Calculated properties

compound & system & theory & result \\
\hline
gaseous SnCl3(OH) & name: trichloro(hydroxo)tin & ωB97X-D3(BJ) & Hirshfeld charge on the Sn atom 0.63 e; least positive Hirshfeld charge on one Cl atom -0.16 e; most positive Hirshfeld charge on one Cl atom -0.14 e; Hirshfeld charge on the hydroxo ligand -0.18 e \\
gaseous SnCl2(OtBu) & name: (tert-butoxo)dichlorotin & ωB97X-D3(BJ) & Hirshfeld charge on the Sn atom 0.53 e; least positive Hirshfeld charge on one Cl atom -0.20 e; most positive Hirshfeld charge on one Cl atom -0.19 e; Hirshfeld charge on the tert-butoxo ligand -0.14 e; Hirshfeld spin population on the Sn atom 0.56; Hirshfeld spin population on each Cl atom 0.13 \\
gaseous Sn(iPr)(NMe2)⁻ & doublet, anion of: (dimethylamido)(isopropyl)tin & ωB97X-D3(BJ) & Hirshfeld charge on the Sn atom -0.19 e; Hirshfeld charge on the isopropyl ligand -0.37 e; Hirshfeld charge on the dimethylamido ligand -0.43 e; Hirshfeld spin population on the Sn atom 0.81; Hirshfeld spin population on the isopropyl ligand 0.09; Hirshfeld spin population on the dimethylamido ligand 0.10 \\
gaseous SnH3(SH)⁺ & doublet, cation of: trihydrido(sulfanyl)tin & ωB97X-D3(BJ) & Hirshfeld charge on the Sn atom 0.60 e; Hirshfeld charge on each lone H on the central Sn -0.02 e; Hirshfeld charge on the sulfanyl ligand 0.46 e; Hirshfeld spin population on the Sn atom 0.03; Hirshfeld spin population on each lone H on the central Sn 0.01; Hirshfeld spin population on the sulfanyl ligand 0.95 \\
gaseous SnMeF2 & name: difluoro(methyl)tin & ωB97X-D3(BJ) & Hirshfeld charge on the Sn atom 0.62 e; Hirshfeld charge on the methyl ligand 0.00 e; Hirshfeld charge on each F atom -0.31 e; Hirshfeld spin population on the Sn atom 0.63; Hirshfeld spin population on the methyl ligand 0.25; Hirshfeld spin population on each F atom 0.06 \\
gaseous SnCl3Br⁺ & doublet, cation of: bromotrichlorotin & ωB97X-D3(BJ) & Hirshfeld charge on the Sn atom 0.67 e; least positive Hirshfeld charge on one Cl atom 0.00 e; most positive Hirshfeld charge on one Cl atom 0.07 e; Hirshfeld charge on the Br atom 0.27 e; Hirshfeld spin population on the Sn atom 0.01; lowest Hirshfeld spin population on one Cl atom 0.00 \\
gaseous SnOF⁻ & singlet, anion of: fluorooxotin & ωB97X-D3(BJ) & Hirshfeld charge on the Sn atom 0.09 e; Hirshfeld charge on the O atom -0.66 e; Hirshfeld charge on the F atom -0.43 e \\
gaseous SnMe2(CF3)⁺ & singlet, cation of: dimethyl(trifluoromethyl)tin & ωB97X-D3(BJ) & Hirshfeld charge on the Sn atom 0.85 e; Hirshfeld charge on each methyl ligand 0.09 e; Hirshfeld charge on the trifluoromethyl ligand -0.03 e \\
gaseous SnCl4(NMe3)⁺ & doublet, in loosely held pieces, cation of: tetrachloro(trimethylamine)tin & ωB97X-D3(BJ) & Hirshfeld charge on the Sn atom 0.58 e; least positive Hirshfeld charge on one Cl atom -0.13 e; most positive Hirshfeld charge on one Cl atom -0.07 e; Hirshfeld spin population on the Sn atom 0.00; Hirshfeld spin population on each Cl atom 0.00 \\
gaseous SnF3 & name: tin trifluoride & ωB97X-D3(BJ) & Hirshfeld charge on the Sn atom 0.81 e; Hirshfeld charge on each F atom -0.27 e; Hirshfeld spin population on the Sn atom 0.67; Hirshfeld spin population on each F atom 0.11 \\
gaseous SnH2Cl⁻ & singlet, anion of: chlorodihydridotin & ωB97X-D3(BJ) & Hirshfeld charge on the Sn atom -0.18 e; Hirshfeld charge on each H atom -0.19 e; Hirshfeld charge on the Cl atom -0.45 e \\
gaseous SnHCl2⁻ & singlet, anion of: dichlorohydridotin & ωB97X-D3(BJ) & Hirshfeld charge on the Sn atom 0.01 e; Hirshfeld charge on the H atom -0.18 e; Hirshfeld charge on each Cl atom -0.42 e \\